Simulation summary

formula, space group, theory, density of states N(E) averaged over approximately E_F ± 0.4 eV [states/eV per atom]
InB3P2As2, "Amm2, #38", BEEF-vdW, 0.046